Crystal  Symmetry  Method  Remark  E_f [eV atom⁻¹]
tetragonal Al2SnS  No. 122  TM  -  -0.2
tetragonal B7NP6  No. 119  r2SCAN  -  -0.4
tetragonal BaLuCuCoO5  No. 99  PBEsol  doubtful  -2.1
orthorhombic Y2ScGaN4  No. 69  MACE-MPA-0 (machine-learned potential)  -  -1.3
trigonal Li2SnBr6  No. 162  r2SCAN+D3(BJ)  -  -1.4
rhombohedral AgRh2CoAl4  No. 166  optB88-vdW  doubtful: it includes the strain energy of another functional's geometry  -0.6
rhombohedral Sn2SiGe2  No. 160  PET-OMat-S (machine-learned potential)  -  0.1
orthorhombic TaNb  No. 25  RPA@r2SCAN  -  0.0